When the etch step (*Ge)2(*GeF)SiF + HF(g) → (*Ge)(*GeF)SiF2 + *GeH (HF breaking the Si-Ge back bond) on Si0.5Ge0.5(100)-(2×1), with one F on each dimer atom (at the Si that starts bonded to F at 1.59, Ge at 2.38, Ge at 2.38 and Ge at 2.46 Å, whose 2.38 Å bond breaks, 1.22 nm² cell) is calculated with RPBE//r²SCAN+rVV10 (remark: not checked against measurements; one random arrangement of the alloy), the reactant adsorption energy (negative if bound) is -0.12 eV and the product energy minus the sum of the isolated reactant energies is -0.29 eV.
When the gas-phase reaction AsCl3 → AsCl2 + Cl is calculated with PBE0-D3(BJ), the BDE at 298 K is 308.0 kJ/mol and the entropy of reaction at 298 K and 1 bar is 139 J/(mol K).
When an N atom (bonded to 2 C and Ti, and to Ru of the surface; one of 2 alike) of intact adsorbed Ti(NMe2)4 on Ru(0001)-(2×2) with 0.25 ML of O in hcp sites (surface coverage 0.99 nm⁻²) is calculated with r²SCAN ΔSCF on r²SCAN+rVV10 geometries (remark: not checked against measurements), the N 1s core-electron binding energy shift (ΔCEBE) referenced to N attached to 2 C and one Ti in gaseous Ti(N(CH3)2)4 after addition of the work function of the surface without adsorbates is 0.40 eV, the initial-state part of the N 1s shift (relative to N bonded to 2 C and Ti in gaseous Ti(NMe2)4, after adding the adsorbate-free surface's work function) is 2.70 eV and the final-state (screening) part of the N 1s shift (relative to N bonded to 2 C and Ti in gaseous Ti(NMe2)4, after adding the adsorbate-free surface's work function) is -2.30 eV.
We ran HSE06 on r²SCAN geometries on an H atom (of a hydroxyl; nearest O at 1.024 and 1.47 Å; its O has Zn at 1.97 Å (which has 4 O), Zn at 2.06 Å (4 O), Zn at 2.46 Å (5 O)) at interstitial H (charge +1; as a hydroxyl; nearest metals Zn at 2.2 Å, Zn at 2.3 Å, In at 2.4 Å, Zn at 2.8 Å and In at 2.9 Å) in a-InZnO (In:Zn = 1:1) (remark: such values missed their lab check, which had only other elements; a learned potential made the glass) and found that its ²H QCC (C_Q) is 0.139 MHz and its ηQ is 0.05.
When an O vacancy near the interface of SiO2 on Si0.75Ge0.25(001) strained to Si (2.7 Å into the amorphous SiO2 from interface 1, at a site bonded to 2 Si) is calculated with HSE (remark: one site in one model), the net spin moment of the cell at charge +1 is 1 Bohr magnetons, the R_min(Si-Si) across the vacancy (charge +1) is 4.34 Å and the largest atomic Hirshfeld spin population, on Si, charge state +1 is 0.68 Bohr magnetons.
When the surface dissociation step O2(ad) → 2 O(ad) on rhodium(211) with a pre-existing oxygen coverage of 16.9 atoms per nm² (1.07 nm² surface supercell) is calculated with optB88-vdW//rev-vdW-DF2 (remark: the same calculation in rev-vdW-DF2 missed its lab check on clean surfaces' barriers; the layer has a lower arrangement that the search missed; the surface itself rearranges; may include a further rebuilding of the surface; the layer is metastable), the ETS(covered) − ETS(clean), both relative to the gas phase is 0.44 eV.
When C incorporated on the B sublattice in zinc-blende BAs (charge 0, 1 unpaired e⁻, defect conc. 1E20/cm³) is calculated with r²SCAN + T-matrix and Boltzmann transport (remark: this method missed its lab check; leaves out scattering by the defect's spin or reorientation; rough, as its electronic state depends on the k-points; sensitive to a small gap between the defect's levels), the reduction in lattice thermal conductivity at 300 K is 84 % and the excess thermal resistivity at 300 K is 3.7 m K/kW.
We ran r²SCAN + spin-orbit coupling + Boltzmann transport with a constant mean free path on LiPt7 (space group Fm-3m) (r2SCAN structure) (remark: the same calculation in r2SCAN missed its lab check; the mean Hall coefficient's sign depends on the scattering that is assumed) and found that its initial slope dρ_H/dB of the ordinary Hall resistivity at 295 K (negative if electron-like) is -0.027 ×10⁻¹⁰ m³/C.
We ran r²SCAN+rVV10 on an O atom (bonded to C and Si; O-C 1.41 Å, O-Si 1.68 Å) of intact adsorbed Si(OEt)4 on amorphous HfO2 with 6.7 OH per nm² (coverage 0.84 per nm²) (remark: one small patch, and a learned potential made the glass; a bond of the surface opens) and found that its vertical position with respect to the top non-H surface atom prior to adsorption is 1.2 Å.
When a free-standing (101) film of 6 cation layers cut from rutile (P42/mnm) TiO2 (2×1 cell, with 7 H2O taken up on each face per 50 Å² cell) is calculated with one-shot HSE06 on r²SCAN+rVV10 orbitals and geometries (remark: not checked against measurements; these methods wrongly put other TiO2 phases below rutile), the excess energy over bulk rutile (space group P42/mnm) and isolated H2O at 0 K is -173.1 meV per cation.
When the short-circuited Au/o-Hf0.5Zr0.5O2/Au heterostructure (polar Pca2_1 phase, all layers (111)-oriented) (6-cation-layer film, cation-ordered, fcc Au electrodes strained to the film's lattice, monodomain, sharp interfaces, polarization referenced to the cubic fluorite phase) is calculated with r²SCAN+rVV10 (remark: not checked against measurements), the mean bulk cation–anion polar displacement along the out-of-plane direction is 0.17 Å.
When Sb incorporated on the B sublattice in BN (space group F-43m) (charge-neutral) is calculated with PBEsol (partly with r²SCAN force constants) + T-matrix and Boltzmann transport (remark: the same calculation in r2SCAN missed its lab check; from a small supercell, whose images affect the defect strongly), the defect concentration for a 10% reduction in lattice thermal conductivity at 300 K is 1.6e+18 cm⁻³ and the defect concentration for a 50% reduction in lattice thermal conductivity at 300 K is 2.5e+19 cm⁻³.